Simulation summary

[PBEsol ΔSCF on r²SCAN geometries] zincblende CdTe, interstitial H atom next to a substitutional P impurity at the Te site (Hᵢ–P_Te), charge 0, atom: Cd with 1 P at 2.54 Å and 3 Te at 2.87 Å, 2.5 Å from the defect (remark: such values missed their lab check, which had only other elements): Cd 3d core-level binding energy shift from the defect-free crystal = -0.15 eV
[HSE06 ΔSCF on r²SCAN geometries] wurtzite GaN in P6₃mc, interstitial H atom next to a substitutional Cd impurity at the Ga site (Hᵢ–Cd_Ga), charge 0, atom: Cd with 4 N at 2.16 to 2.36 Å, part of the defect (remark: such values missed their lab check, which had only other elements): Cd 3d XPS chemical shift vs. Cd on the Ga site (q = -1) = 1.02 eV